With r²SCAN, we obtain for LiWAsO6 (space group No. 102) a hole self-trapping energy of 0.38 eV and a depth of the self-trapped hole's level of 1.59 eV.
With r²SCAN, we obtain for BeGaB3O7 (space group No. 12) a hole self-trapping energy of 0.55 eV and a depth of the self-trapped hole's level of 1.83 eV.
Calculations on K17Mg9CdOF35 (space group I4mm) with r2SCAN+rVV10 yield a hole self-trapping energy of 1.48 eV and a depth of the self-trapped hole's level of 2.99 eV.
Calculations on BOF (space group No. 29) with r2SCAN+rVV10 yield a hole self-trapping energy of 1.18 eV and a depth of the self-trapped hole's level of 3.04 eV.
With r²SCAN, we obtain for LiAsTeO6 (space group No. 163) a hole self-trapping energy of 0.85 eV and a depth of the self-trapped hole's level of 2.18 eV.
Calculations on (H3O)2(N2O5)(NO3)2 (space group No. 2) with r2SCAN+rVV10 yield a hole self-trapping energy of 1.28 eV and a depth of the self-trapped hole's level of 2.59 eV.
With r²SCAN, we obtain for NaMgSbO4 (space group No. 60) a hole self-trapping energy of 0.83 eV and a depth of the self-trapped hole's level of 2.13 eV.
With r²SCAN, we obtain for corundum-type Mg4Ta2O9 (space group P-3c1) a hole self-trapping energy of 0.87 eV and a depth of the self-trapped hole's level of 2.31 eV.